The (001) surface of C2H2AgClN2S2 [P212121, orthorhombic] (outermost layer H, subsurface N) was studied in r2SCAN+rVV10, where its surface relaxation Δz of the outer H atoms (relative to the slab center, outward positive) equals 0.04 Å.
The (0001) surface of Bi2SrTe4 [R-3m, rhombohedral] (outermost layer Te, subsurface Bi) was studied in r2SCAN+rVV10, where its surface relaxation Δz of the outer Te atoms (relative to the slab center, outward positive) equals 0.00 Å.
The (01-1) surface of BaCr2(P2O7)2 [P-1] (ending in O (out of CrO) over Cr (out of CrO) and O) was studied in r2SCAN+U, where its surface relaxation Δz of the outer O atoms (relative to the slab center, outward positive) equals -0.04 Å.
Within r2SCAN+rVV10, the (010) surface of triarsenic acid (H5As3O10) [P-1, triclinic] (outermost layer H, subsurface O and H) is found to have a surface relaxation Δz of the outer H atoms (relative to the slab center, outward positive) of -0.61 Å.
The (101) surface of ordered Sr0.5Ca0.5O [I41/amd, tetragonal] (outermost layer SrO, subsurface CaO) was studied in DFT (r2SCAN), where its surface relaxation Δz of the outer O atoms (relative to the slab center, outward positive) equals -0.15 Å and its surface relaxation Δz of the outer Sr atoms (relative to the slab center, outward positive) equals 0.01 Å.
Within DFT (r2SCAN), the (10-11) surface of Zr3Al4C6 [R-3m] (ending in C over Zr and Al) is found to have a surface relaxation Δz of the outer C atoms (relative to the slab center, outward positive) of -0.35 Å.
The (10-10) surface of Ba3MnN3 [P63/m] (ending in Ba over N) was studied in DFT (r2SCAN), where its surface relaxation Δz of the outer Ba atoms (relative to the slab center, outward positive) equals -0.19 Å.
The (10-11) surface of AlRu3Sc4 [R-3m, rhombohedral] (outermost layer half a plane of Al, subsurface Sc) was studied in DFT (r2SCAN), where its surface relaxation Δz of the outer Al atoms (relative to the slab center, outward positive) equals 0.02 Å.
Within DFT (r2SCAN), the (110) surface of FeBiO4 [I41md, tetragonal] (outermost layer 2 O, subsurface BiFe) is found to have a surface relaxation Δz of the outer O atoms (relative to the slab center, outward positive) of -0.02 Å.
Within DFT (r2SCAN), the (110) surface of rock-salt ScP [Fm-3m] (ending in half a plane of ScP over ScP) is found to have a surface relaxation Δz of the outer Sc atoms (relative to the slab center, outward positive) of -0.25 Å and a surface relaxation Δz of the outer P atoms (relative to the slab center, outward positive) of 0.00 Å.
The (0001) surface of Ca2NiAl3 [P63/mmc] (ending in half a plane of Ni over Ca) was studied in DFT (r2SCAN), where its surface relaxation Δz of the outer Ni atoms (relative to the slab center, outward positive) equals -0.55 Å.
Within r2SCAN+rVV10, the (0001) surface of Hf4BaS8 [R-3m, rhombohedral] (outermost layer half a plane of Ba, subsurface 4 S) is found to have a surface relaxation Δz of the outer Ba atoms (relative to the slab center, outward positive) of -0.37 Å.
Within r2SCAN+rVV10, the (100) surface of AlAuSe2 [P42/m, tetragonal] (outermost layer half a plane of Au, subsurface Se) is found to have a surface relaxation Δz of the outer Au atoms (relative to the slab center, outward positive) of -1.17 Å.
The (11-20) surface of ordered HgTe0.2Se0.8 [P3m1, trigonal] (outermost layer Hg5TeSe4, subsurface Hg5TeSe4) was studied in r2SCAN+rVV10, where its surface relaxation Δz of the outer Te atoms (relative to the slab center, outward positive) equals 0.48 Å and its surface relaxation Δz of the outer Se atoms (relative to the slab center, outward positive) equals 0.09 Å.
Within r2SCAN+U, the (001) surface of Sr2NiUO6 [P21/c] (ending in half a plane of Sr2O2 over 2 O) is found to have a surface relaxation Δz of the outer Sr atoms (relative to the slab center, outward positive) of -0.32 Å and a surface relaxation Δz of the outer O atoms (relative to the slab center, outward positive) of -0.03 Å.
Within DFT (r2SCAN), the (010) surface of TiGeSi [Cmcm, orthorhombic] (outermost layer Ge, subsurface Ti) is found to have a surface relaxation Δz of the outer Ge atoms (relative to the slab center, outward positive) of -0.07 Å.
Within r2SCAN+rVV10, the (100) surface of ordered InSb0.75As0.25 [P-43m, cubic] (outermost layer half a plane of SbAs, subsurface 2 In) is found to have a surface relaxation Δz of the outer Sb atoms (relative to the slab center, outward positive) of 0.14 Å and a surface relaxation Δz of the outer As atoms (relative to the slab center, outward positive) of -0.07 Å.
Within r2SCAN+U+rVV10, the (100) surface of (NH4)2VOF4 [Pna21] (ending in half a plane of H over NH2 (out of NH2V), O, 2 F (out of HF2), H (out of HF2), V (out of NH2V), H, H, half a plane of H and H) is found to have a surface relaxation Δz of the outer H atoms (relative to the slab center, outward positive) of -0.19 Å.
Within r2SCAN+rVV10, the (101) surface of PbAsF7 [P-1, triclinic] (outermost layer F, subsurface half a plane of F, half a plane of F, AsF, F and F) is found to have a surface relaxation Δz of the outer F atoms (relative to the slab center, outward positive) of 0.09 Å.
The (10-11) surface of hexagonal InFeO3 (outermost layer half a plane of In, subsurface 2 O) was studied in r2SCAN+U, where its surface relaxation Δz of the outer In atoms (relative to the slab center, outward positive) equals -0.51 Å.
The (10-1) surface of cobalt pyroborate (Co2B2O5) [P-1, triclinic] (outermost layer O, subsurface Co) was studied in r2SCAN+U, where its surface relaxation Δz of the outer O atoms (relative to the slab center, outward positive) equals -0.26 Å.
Within DFT (r2SCAN), the (10-2) surface of chondrodite Mg5Si2O8F2 (outermost layer F, subsurface Mg) is found to have a surface relaxation Δz of the outer F atoms (relative to the slab center, outward positive) of 0.04 Å.
The (101) surface of Cr3Al4 [I4/mmm] (ending in Al over Cr and Al) was studied in DFT (r2SCAN), where its surface relaxation Δz of the outer Al atoms (relative to the slab center, outward positive) equals 0.08 Å.
Within DFT (r2SCAN), the (010) surface of SnCrO4 [Cmmm, orthorhombic] (outermost layer O, subsurface CrSnO2) is found to have a surface relaxation Δz of the outer O atoms (relative to the slab center, outward positive) of 0.01 Å.